First-principles data

Crystal; Space group; Case; Method; Remark; Isotropic ¹¹⁵In hyperfine coupling a [MHz]; Axial ¹¹⁵In hyperfine coupling b (A∥ = a + 2b) [MHz]
bixbyite indium oxide; -; chromium at the indium position, charge +2, spin 1/2, on the In site with 6 O at a mean 2.19 Å, about C2 symmetry, nucleus: In with 6 O at 2.16 to 2.33 Å, 3.73 Å from the atom with the most spin, mean of 2 alike; r2SCAN on HSE06 geometries; the isotropic part lacks core polarization; 16.4; 0.72
ZB indium phosphide; -; carbon at the phosphorus position complexed with cadmium at the indium position, charge -1, spin 1/2, about C3v symmetry, nucleus: In with 4 P at 2.55 to 2.57 Å, 6.57 Å from the atom with the most spin, mean of 3 alike; hybrid DFT (HSE06); the isotropic part lacks core polarization; 9.71; 3.33
monoclinic IGZO; P2/m, monoclinic; antisite zinc on the gallium sublattice complexed with an oxygen monovacancy, Ga and Zn ordered in rows, charge 0, spin 1/2, on the O site with 2 Ga and 2 Zn at a mean 1.99 Å, about Cs symmetry, nucleus: In with 6 O at 2.15 to 2.21 Å, 3.57 Å from the atom with the most spin, mean of 2 alike; PBEsol on HSE06 geometries; "this charge is never the stable one; the isotropic part lacks core polarization"; 98.7; 0.88